Computed values

Calculations on cubic Zr4O in Pm-3m, no. 221 with LDA yield a density of states within about 0.2 eV of the Fermi level of 0.748 states/eV per atom. Calculations on AgIn4AlSe8 in P-42m with PBEsol (remark: doubtful) yield a hole mass (harmonic mean over directions) of 0.943 m_e. Calculations on orthorhombic MgSc2Zn in Cmmm, no. 65 with PBEsol yield a density of states within about 0.4 eV of the Fermi level of 0.944 states/eV per atom. With WC, we obtain for tetragonal RbAuC2 in P4/mmm, no. 123 a volume of 25.7 Å³ per atom. With r²SCAN, we obtain for orthorhombic HfNbSi in Ima2, no. 46 (fixed HfWSi cell) a resistivity at 300 K of 24.5 μΩ cm. With BLYP+SOC, we obtain for Rh5Co in P4/mmm a theoretical band gap of 0.00 eV. With PBEsol, we obtain for Hg4As5P3 in P1 an energy of formation of 0.06 eV per atom. With r²SCAN, we obtain for trigonal LaSc2NS2 in P-3m1, no. 164 a density of states within about 0.2 eV of the Fermi level of 0.340 states/eV per atom. With PET-MAD-S 1.6 (machine-learned potential), we obtain for SrZrF6 in Fm-3m a shear modulus (Hill average) of 16.01 GPa, a Young's modulus (Hill average) of 43.56 GPa, an elastic constant C11 of 137.3 GPa, an elastic constant C12 of 9.63 GPa, an elastic constant C44 of 2.92 GPa and a Poisson's ratio (Hill average) of 0.361. Calculations on monoclinic CaZrGe2O7 in C2, no. 5 with N12 yield a theoretical band gap of 4.39 eV. Calculations on rhombohedral Sc2Co3Ga in R-3m, no. 166 (pressurized to 2.5 GPa) with rVV10 yield a volume of 14.1 Å³ per atom. Calculations on rhombohedral tin monophosphide in R3m, no. 160 with rVV10 (remark: doubtful: it relaxed to a cell whose proportions differ from the given one's by over 8%) yield a volume of 27.6 Å³ per atom.